{"compound": "solid Os(C9H5F3N3)2(CO)2 (C9H5F3N3 has SMILES FC(F)(F)c1cc(-c2ccccn2)[n-]n1)", "system": "molecular crystal, space group P2/c, 4 formula units per primitive cell, an ordered model of a disordered crystal", "method": "rev-vdW-DF2", "remark": "this method missed its lab check on differences between like compounds; probably too high, as the crystal has no thermal expansion or disorder; a very soft mode may overstate the entropy and pressure", "subl. entropy (298 K, 1 bar) [J/(mol K)]": 252}